| Formula | System | Method | Remark | A_iso(¹⁷O) [MHz] | Smallest-magnitude principal value of the ¹⁷O hyperfine tensor [MHz] | Oxygen-17 principal hyperfine parameter A of intermediate magnitude [MHz] | Largest-magnitude principal value of the ¹⁷O hyperfine tensor [MHz] |
|---|---|---|---|---|---|---|---|
| amorphous InGaZnO4 (cooled at 3 K/ps) | O atom (neighbours Ga at 1.84 Å (which has 4 O), Zn at 1.99 Å (4 O), Zn at 2.07 Å (5 O), Zn at 2.31 Å (5 O); 2.62 Å from the defect) at interstitial H (charge 0; as H on metal; nearest metals Zn at 1.7 Å, Ga at 2.1 Å, Ga at 2.6 Å, In at 2.9 Å and In at 3.3 Å) | DFT (r2SCAN) | a learned potential made the glass; the structure isn't a minimum in HSE06; this form is never the stable one in HSE06 | -26.7 | -10.1 | -10.5 | -59.5 |